According to DFT-PBEsol, the (123) surface of CdIn16Ge7Te32 (#82) (remark: perhaps lowered by a distortion) has a specific surface energy of 0.26 J m⁻². At the r2SCAN+rVV10 level, the (10-1) surface of alpha-potassium tetrabromozincate shows a specific surface energy of 0.16 J m⁻².